First-principles data

With HSE, we obtain for NaMg4(AsO4)3 (space group I-42d) a calculated least direct gap of 5.72 eV and a calculated band gap with spin-orbit coupling of 5.61 eV.

Calculations on TeSe5 (space group C2) with GW (G0W0@r2SCAN) yield a calculated least direct gap of 1.50 eV, a quasiparticle weight at valence top of 0.74, a quasiparticle weight at conduction bottom of 0.75, a calculated band gap with spin-orbit coupling of 1.33 eV and a calculated least direct gap with spin-orbit coupling of 1.38 eV.

Calculations on triclinic tetrachloro(2,2'-bipyridine)platinum(IV) (space group P-1) with r2SCAN+rVV10 yield a calculated least direct gap of 2.50 eV and a calculated band gap with spin-orbit coupling of 2.29 eV.

Calculations on monoclinic Tl₂KCsBr₄ (space group P2/m) with HSE yield a calculated least direct gap of 3.90 eV, a calculated band gap with spin-orbit coupling of 3.57 eV and a calculated least direct gap with spin-orbit coupling of 3.67 eV.